Relaxed structures from a DFT study of these cases:
- a Ga dangling bond (backed by three N) with added NH2 near the interface of Al2SiO5 on GaN(0001)
- a Ga dangling bond (backed by three N) near the interface of Al2SiO5 on GaN(0001)

They can include metastable forms and reference structures, such as a clean host or a free molecule. Learned potentials proposed many of the starting structures, and made any amorphous part.

A periodic cell (Al30Ga75H5N76O76Si15, charge +1, net moment 1 μB), relaxed in HSE06:
277
Lattice="11.4785 0 0 -0.4415 11.47 0 0.5053 -0.5656 23.5528" pbc="T T T"
N 3.577 0.929 0.036
N 0.463 1.671 0.08
N 2.692 3.967 0.092
N 8.064 5.555 0.086
N 10.273 7.851 0.074
N 7.225 8.607 0.051
N 0.982 10.137 0.056
N 9.369 10.876 0.084
Ga 8.447 0.727 0.5
Ga 5.373 1.5 0.493
Ga 3.621 7.536 0.533
Ga 7.561 3.738 0.553
Ga 4.502 4.517 0.579
Ga 1.412 5.303 0.625
Ga 9.865 6.009 0.613
Ga 6.683 6.828 0.625
Ga 5.835 9.833 0.562
Ga 2.806 10.561 0.595
Ga 2.238 2.199 0.695
Ga 10.68 3.011 0.654
Ga 0.577 8.331 0.661
Ga 8.924 9.085 0.723
Ga -0.344 11.384 0.722
N 8.457 0.692 2.482
N 5.384 1.451 2.477
N 7.584 3.743 2.52
N 3.603 7.564 2.533
N 5.833 9.884 2.529
N 2.283 2.198 2.619
N 10.678 2.985 2.598
N 4.5 4.5 2.553
N 1.417 5.298 2.581
N 9.814 6.042 2.573
N 6.709 6.812 2.584
N 0.55 8.335 2.595
N 8.933 9.104 2.642
N 2.746 10.623 2.558
N -0.359 11.383 2.64
Ga 6.7 0.192 3.159
Ga 3.634 0.93 3.191
Ga 0.518 1.707 3.243
Ga 8.898 2.473 3.167
Ga 5.82 3.231 3.159
Ga 2.74 4.002 3.189
Ga 11.134 4.771 3.208
Ga 8.032 5.528 3.172
Ga 4.931 6.291 3.162
Ga 1.873 7.064 3.227
Ga 10.261 7.819 3.224
Ga 7.141 8.596 3.195
Ga 4.066 9.341 3.167
Ga 0.992 10.119 3.227
Ga 9.336 10.903 3.217
N 6.704 0.189 5.125
N 8.911 2.47 5.128
N 5.819 3.233 5.124
N 8.031 5.525 5.134
N 4.929 6.292 5.127
N 4.056 9.352 5.136
N 3.619 0.937 5.154
N 0.527 1.704 5.191
N 2.73 3.994 5.154
N 11.133 4.763 5.158
N 1.857 7.065 5.177
N 10.252 7.832 5.179
N 7.139 8.597 5.154
N 0.976 10.126 5.178
N 9.349 10.899 5.168
Ga 6.691 6.798 5.743
Ga 11.564 -0.08 5.802
Ga 8.462 0.7 5.775
Ga 5.378 1.458 5.77
Ga 2.3 2.215 5.8
Ga 10.674 2.982 5.775
Ga 7.582 3.738 5.753
Ga 4.496 4.513 5.761
Ga 1.42 5.276 5.785
Ga 9.801 6.033 5.753
Ga 3.63 7.57 5.786
Ga 0.546 8.346 5.804
Ga 8.906 9.107 5.769
Ga 5.81 9.875 5.764
Ga 2.744 10.624 5.8
N 8.471 0.701 7.732
N 5.367 1.461 7.727
N 10.68 2.981 7.734
N 7.582 3.732 7.715
N 4.486 4.513 7.722
N 1.421 5.283 7.741
N 9.808 6.028 7.702
N 6.681 6.79 7.701
N 3.628 7.565 7.742
N 8.903 9.108 7.738
N 5.802 9.879 7.723
N 11.558 -0.081 7.77
N 2.292 2.212 7.779
N 0.551 8.364 7.766
N 2.735 10.621 7.769
Ga 6.698 0.195 8.337
Ga 5.804 3.248 8.345
Ga 11.139 4.761 8.34
Ga 8.028 5.531 8.286
Ga 10.251 7.816 8.286
Ga 7.111 8.576 8.3
Ga 3.623 0.925 8.395
Ga 0.511 1.707 8.378
Ga 8.92 2.481 8.363
Ga 2.737 4.011 8.382
Ga 4.926 6.279 8.388
Ga 1.869 7.066 8.376
Ga 4.052 9.334 8.405
Ga 0.977 10.152 8.433
Ga 9.342 10.901 8.36
N 8.045 5.536 10.222
N 10.261 7.807 10.232
N 6.697 0.215 10.277
N 8.937 2.492 10.337
N 5.795 3.261 10.3
N 11.156 4.762 10.3
N 1.859 7.078 10.329
N 7.096 8.557 10.25
N 3.62 0.916 10.375
N 0.49 1.702 10.351
N 2.721 4.018 10.361
N 4.921 6.254 10.365
N 4.059 9.303 10.363
N 0.967 10.19 10.444
N 9.31 10.898 10.359
Ga 8.866 9.078 10.715
Ga 7.577 3.78 10.836
Ga 9.805 6.024 10.814
Ga 5.385 1.467 10.912
Ga 2.273 2.213 10.873
Ga 6.697 6.763 10.873
Ga 0.535 8.355 10.871
Ga 5.82 9.88 10.894
Ga 11.49 -0.05 11.036
Ga 8.425 0.721 10.954
Ga 10.692 3.014 10.973
Ga 4.481 4.495 11.035
Ga 1.415 5.315 10.958
Ga 3.616 7.532 11.084
Ga 2.798 10.589 11.091
N 9.074 8.475 12.502
O 6.18 10.184 12.617
O 2.224 2.095 12.735
O 7.534 3.79 12.695
O 9.764 5.656 12.674
O 6.939 6.469 12.689
O 0.351 8.363 12.688
O 8.337 1.03 12.843
O 5.448 1.757 12.786
H 8.412 7.777 12.846
H 10.034 8.314 12.826
O 11.081 0.373 12.906
O 11.109 3.174 12.88
O 4.184 4.127 12.921
O 1.19 5.473 12.87
O 3.518 7.111 12.857
O 3.282 10.333 12.859
Al 7.094 2.209 13.412
Al 0.615 1.788 13.517
Al 11.126 4.854 13.489
Al 8.184 5.329 13.506
Al 3.852 2.15 13.588
Al 9.519 0.196 13.912
Al 2.324 6.44 13.869
Si 6.548 9.988 14.132
O 8.294 9.979 14.081
Si 0.571 8.7 14.22
Al 6.4 6.991 14.339
O 1.306 10.108 14.441
Si 2.85 10.704 14.356
Si 4.394 4.622 14.471
O 3.401 0.803 14.58
O 8.146 6.988 14.705
O 5.999 8.593 14.696
O 5.676 5.484 14.795
O 8.825 4.432 14.861
O 1.4 7.489 14.963
O 10.65 8.362 14.974
O 7.118 2.384 15.077
O 4.159 3.126 15.126
O 3.09 5.396 15.133
Al 8.907 8.526 15.093
O 6.575 -0.346 15.164
O 0.783 1.719 15.187
O 11.189 5.325 15.246
O 9.722 0.762 15.491
O 3.577 10.24 15.808
Si 9.787 4.803 16.038
Al 0.077 6.896 16.332
O 8.679 9.335 16.53
Al 1.092 0.848 16.584
Si 6.703 2.422 16.581
Al 5.226 11.067 16.647
O 5.351 1.483 16.834
Al 3.688 2.385 16.787
O 10.146 3.42 16.864
O 9.651 6.158 16.947
O 0.781 10.591 16.878
Al 9.528 1.414 17.033
O 1.796 3.516 16.995
Al 2.795 5.047 17.005
O 6.612 3.878 17.208
O 2.727 0.978 17.281
O 1.461 6.217 17.314
Al 2.687 10.633 17.357
O 7.809 1.617 17.533
O 11.242 8.135 17.547
Al 0.257 3.279 17.723
O 4.044 3.879 17.741
O 3.875 6.597 17.709
O 6.696 6.776 17.749
O 6.551 10.144 17.807
O 11.322 1.417 17.88
Si 8.158 9.738 17.948
Si 0.435 9.465 18.02
O 2.069 9.091 18.202
O 4.233 10.799 18.179
O 9.362 -0.25 18.339
Al 8.416 6.726 18.265
Al 2.364 7.33 18.415
Si 5.303 6.898 18.541
Al 5.594 4.089 18.602
O 8.423 8.432 18.875
O 11.336 4.113 19.189
Al 5.421 10.062 19.233
O 11.297 10.274 19.231
Al 10.772 0.203 19.288
O 8.834 5.295 19.273
O 4.961 8.307 19.275
Al 7.564 1.725 19.408
O 9.195 2.537 19.433
O 6.223 2.821 19.64
O 5.375 5.582 19.557
Si 9.774 4.083 19.669
O 7.064 0.094 20
O 2.057 6.941 20.019
O 10.7 0.926 20.938
O 5.324 10.018 21.088
O 1.761 -0.366 21.338
O 7.685 2.004 21.343
O 1.43 2.571 21.321
O 10.125 3.819 21.297
O 2.314 4.732 21.318
O 9.381 7.295 21.319
O 4.617 2.647 21.406
O 6.334 7.494 21.36
O 2.899 9.008 21.38
O 8.013 9.845 21.35
Si 6.249 2.949 21.513
O 6.694 4.493 21.506
Al 5.648 5.874 21.521
O 0.303 6.045 21.49
Si 2.388 6.365 21.484
O 4.03 6.676 21.503
Al 4.589 8.428 21.544
O 0.211 8.663 21.465
Si 6.731 10.792 21.491
Al 9.448 2.152 21.569
Al 0.467 4.239 21.58
Al 7.916 8.129 21.702
Al 0.848 1 21.782
Al 3.055 3.22 21.799
Si 1.507 9.591 21.837
Si 10.867 7.324 21.872
H 4.024 0.363 22.57
H 8.526 5.002 22.62
H 9.88 10.231 22.62
N 7.165 -0.34 23.258
N 6.311 2.694 23.416
N 2.304 6.527 23.374
N 9.459 1.937 23.453
N 11.684 4.175 23.52
N 5.461 5.719 23.537
N 4.616 8.742 23.504

A periodic cell (Al30Ga75H5N76O76Si15), relaxed in HSE06:
277
Lattice="11.4785 0 0 -0.4415 11.47 0 0.5053 -0.5656 23.5528" pbc="T T T"
N 3.582 0.928 0.038
N 0.46 1.67 0.07
N 2.688 3.966 0.09
N 8.063 5.555 0.09
N 10.276 7.849 0.072
N 7.232 8.604 0.061
N 0.991 10.137 0.058
N 9.376 10.873 0.086
Ga 8.454 0.726 0.502
Ga 5.38 1.496 0.495
Ga 3.627 7.54 0.528
Ga 10.679 3.013 0.645
Ga 7.562 3.736 0.555
Ga 4.498 4.518 0.582
Ga 1.406 5.3 0.617
Ga 9.869 6.005 0.608
Ga 6.684 6.825 0.631
Ga 5.843 9.835 0.563
Ga 2.815 10.559 0.597
Ga 2.237 2.196 0.691
Ga 0.581 8.331 0.659
Ga 8.932 9.083 0.729
Ga -0.337 11.384 0.721
N 8.466 0.69 2.485
N 5.394 1.447 2.48
N 7.592 3.741 2.522
N 3.612 7.564 2.532
N 5.843 9.883 2.531
N 2.289 2.195 2.616
N 10.685 2.983 2.594
N 4.505 4.5 2.555
N 1.422 5.297 2.576
N 9.821 6.04 2.571
N 6.716 6.811 2.588
N 0.558 8.334 2.594
N 8.943 9.102 2.645
N 2.756 10.62 2.56
N -0.35 11.381 2.639
Ga 6.711 0.189 3.17
Ga 3.642 0.928 3.195
Ga 0.525 1.705 3.247
Ga 8.907 2.47 3.173
Ga 5.827 3.23 3.163
Ga 2.745 4 3.19
Ga 11.14 4.77 3.209
Ga 8.04 5.527 3.18
Ga 4.939 6.29 3.17
Ga 1.882 7.062 3.227
Ga 10.27 7.816 3.23
Ga 7.15 8.595 3.203
Ga 4.077 9.34 3.175
Ga 1.001 10.117 3.233
Ga 9.346 10.901 3.224
N 6.719 0.184 5.136
N 8.922 2.465 5.131
N 5.83 3.23 5.124
N 8.043 5.525 5.14
N 4.944 6.291 5.133
N 4.072 9.351 5.143
N 3.631 0.934 5.155
N 0.538 1.699 5.194
N 2.742 3.991 5.152
N 11.144 4.761 5.157
N 1.869 7.063 5.175
N 10.265 7.83 5.179
N 7.154 8.595 5.157
N 0.988 10.124 5.182
N 9.362 10.895 5.171
Ga 11.572 -0.086 5.821
Ga 8.481 0.693 5.793
Ga 5.391 1.456 5.778
Ga 2.311 2.212 5.807
Ga 10.686 2.979 5.782
Ga 7.595 3.737 5.76
Ga 4.508 4.511 5.768
Ga 1.432 5.274 5.789
Ga 9.814 6.034 5.766
Ga 6.705 6.802 5.764
Ga 3.642 7.568 5.794
Ga 0.556 8.343 5.815
Ga 8.92 9.104 5.787
Ga 5.829 9.867 5.787
Ga 2.757 10.621 5.811
N 8.498 0.691 7.748
N 5.382 1.46 7.729
N 10.697 2.978 7.733
N 7.597 3.73 7.716
N 4.503 4.511 7.724
N 1.438 5.278 7.739
N 9.826 6.031 7.708
N 6.702 6.801 7.72
N 3.644 7.564 7.744
N 8.924 9.103 7.743
N 5.829 9.868 7.744
N 11.565 -0.09 7.786
N 2.307 2.206 7.781
N 0.567 8.361 7.768
N 2.752 10.616 7.775
Ga 6.717 0.194 8.343
Ga 11.156 4.759 8.345
Ga 8.045 5.53 8.296
Ga 10.266 7.821 8.325
Ga 3.639 0.92 8.406
Ga 0.523 1.7 8.388
Ga 8.937 2.48 8.372
Ga 5.821 3.247 8.358
Ga 2.753 4.008 8.391
Ga 4.944 6.279 8.397
Ga 1.885 7.062 8.383
Ga 7.155 8.581 8.365
Ga 4.073 9.33 8.42
Ga 0.992 10.146 8.449
Ga 9.353 10.874 8.417
N 8.061 5.538 10.223
N 10.286 7.806 10.249
N 6.716 0.222 10.269
N 8.955 2.5 10.335
N 5.813 3.26 10.308
N 11.177 4.755 10.295
N 1.883 7.069 10.325
N 7.154 8.566 10.319
N 3.638 0.907 10.382
N 0.507 1.697 10.351
N 2.739 4.012 10.365
N 4.936 6.251 10.362
N 4.08 9.298 10.373
N 9.32 10.869 10.416
N 0.982 10.186 10.452
Ga 9.824 6.02 10.815
Ga 5.404 1.462 10.922
Ga 2.29 2.207 10.88
Ga 7.596 3.79 10.857
Ga 6.711 6.764 10.889
Ga 0.555 8.346 10.886
Ga 5.849 9.882 10.909
Ga 8.439 0.726 10.958
Ga 10.712 3.011 10.98
Ga 4.498 4.496 11.05
Ga 1.43 5.313 10.967
Ga 8.931 9.04 10.956
Ga 11.503 -0.052 11.055
Ga 3.633 7.525 11.093
Ga 2.811 10.578 11.109
O 6.068 10.316 12.62
O 2.243 2.079 12.738
O 7.517 3.827 12.71
O 9.776 5.604 12.659
O 6.905 6.44 12.69
H 8.375 7.656 12.683
H 9.975 7.799 12.684
O 0.512 8.309 12.701
N 9.125 8.344 12.73
O 8.345 1.129 12.815
O 5.448 1.777 12.788
O 11.094 0.394 12.91
O 11.14 3.159 12.877
O 4.183 4.128 12.928
O 1.191 5.462 12.871
O 3.539 7.072 12.857
O 3.231 10.304 12.884
Al 7.084 2.251 13.415
Al 0.637 1.783 13.531
Al 11.129 4.83 13.5
Al 3.861 2.148 13.601
Al 8.204 5.35 13.551
Al 9.504 0.282 13.892
Al 2.306 6.461 13.865
Si 6.529 10.088 14.113
O 8.201 10.205 14.074
Si 0.593 8.696 14.231
Al 6.405 6.995 14.341
Si 2.823 10.701 14.381
Si 4.369 4.637 14.477
O 1.265 10.139 14.477
O 3.426 0.797 14.594
O 6.071 8.63 14.616
O 8.132 6.88 14.727
Al 8.91 8.545 14.731
O 8.927 4.37 14.829
O 5.629 5.516 14.827
O 1.458 7.523 14.999
O 10.691 8.308 15.001
O 6.455 -0.285 15.144
O 7.103 2.411 15.083
O 4.148 3.134 15.134
O 3.05 5.388 15.133
O 0.847 1.739 15.199
O 11.235 5.33 15.243
O 9.767 0.882 15.45
O 3.538 10.231 15.841
Si 9.841 4.796 16.03
Al 11.511 6.955 16.31
O 8.613 9.202 16.319
Al 5.633 -0.389 16.645
Al 1.106 0.874 16.609
Si 6.708 2.433 16.59
Al 3.693 2.404 16.798
O 5.351 1.51 16.869
O 10.171 3.454 16.923
O 9.684 6.154 16.928
O 0.775 10.62 16.932
Al 9.534 1.376 17.03
Al 2.768 5.065 16.997
O 1.79 3.522 17.05
O 6.637 3.886 17.229
O 2.742 0.993 17.309
O 1.43 6.229 17.317
Al 2.684 10.642 17.395
O 7.82 1.622 17.538
O 11.244 8.149 17.59
O 4.049 3.911 17.731
O 3.855 6.621 17.725
O 6.679 6.759 17.738
Si 8.175 9.686 17.738
O 6.564 10.145 17.728
Al 0.258 3.292 17.786
O 11.325 1.429 17.908
Si 0.431 9.479 18.058
O 9.423 -0.295 18.16
Al 8.422 6.735 18.182
O 2.065 9.109 18.245
O 4.249 10.802 18.199
Al 2.325 7.336 18.414
Si 5.296 6.901 18.537
Al 5.593 4.104 18.598
O 8.452 8.446 18.749
O 8.836 5.316 19.247
Al 5.486 10.06 19.2
Al 10.741 0.18 19.258
O 11.343 4.101 19.281
O 5 8.315 19.285
O 11.286 10.271 19.28
Al 7.544 1.736 19.4
O 9.171 2.549 19.465
O 6.201 2.822 19.643
O 5.369 5.589 19.565
Si 9.749 4.102 19.687
O 7.134 0.072 19.964
O 2.056 6.952 20.031
O 10.673 0.918 20.917
O 5.353 10.034 21.07
O 1.762 -0.361 21.347
O 7.653 1.98 21.348
O 1.416 2.566 21.311
O 10.073 3.838 21.322
O 2.316 4.729 21.306
O 9.387 7.306 21.313
O 4.603 2.629 21.417
O 6.344 7.494 21.369
O 2.917 9.033 21.378
O 8.035 9.835 21.357
Si 6.232 2.942 21.519
Al 0.447 4.236 21.531
O 6.684 4.484 21.507
Al 5.65 5.877 21.515
O 0.294 6.041 21.484
Si 2.397 6.362 21.483
O 4.035 6.686 21.503
Al 4.604 8.443 21.521
O 0.228 8.658 21.473
Si 6.76 10.793 21.479
Al 9.424 2.153 21.553
Al 7.923 8.125 21.719
Al 0.826 0.995 21.767
Al 3.041 3.213 21.797
Si 1.519 9.595 21.837
Si 10.872 7.324 21.869
H 4.031 0.361 22.573
H 8.53 4.996 22.624
H 9.884 10.227 22.623
N 7.177 -0.342 23.253
N 9.455 1.935 23.444
N 6.307 2.694 23.423
N 2.307 6.526 23.37
N 11.682 4.173 23.502
N 5.463 5.718 23.537
N 4.625 8.745 23.497
